- monoclinic ZrO2 (P21/c), Sn on Zr's site, charge -1, spin 1/2, about C1 symmetry, nucleus: O with 3 Zr at 2.13 to 2.21 Å and 1 Sn at 2.32 Å, 2.32 Å from the atom with the most spin: HSE06 (remark: this charge is never the stable one) integrated p spin density inside the atomic PAW sphere 0.055 electrons
- α-Al2O3 (R-3c), vanadium (V, which isn't a vacancy) on Al's site, charge +1, spin 1/2, about C1 symmetry, nucleus: O with 1 V at 1.80 Å and 3 Al at 1.91 to 2.07 Å, 1.8 Å from the atom with the most spin: HSE06 integrated p spin density inside the atomic PAW sphere -0.028 electrons
- monoclinic HfO2 (P21/c), C on O's site next to Ca on Hf's site, charge 0, spin 1, on the O site with 3 Hf at a mean 2.08 Å, about C1 symmetry, nucleus: O with 4 Hf at 2.10 to 2.28 Å, 2.57 Å from the atom with the most spin: HSE06 integrated p spin density inside the atomic PAW sphere 0.026 electrons